First-principles data

When RbSmS2 (R-3m) is calculated with r2SCAN and r2SCAN+rVV10, the static dielectric constant is 11.6.
When magnesium ruthenium fluoride (MgRuF6) (P-31c) is calculated with r2SCAN and HSE06, the static dielectric constant is 5.2.